Calculated properties

HISS run on an O vacancy with added 2 H near the interface of amorphous Al2O3 on amorphous SiO2, 2.6 Å into the amorphous Al2O3 from interface 1 (remark: one site in one model; a metastable level in HSE06; the passivant doesn't stay bonded at the defect; an unsure charge correction; the same calculation in HSE06 missed its lab check) finished: Et − Ev (+4/+3), a-Al2O3 = 4.23 eV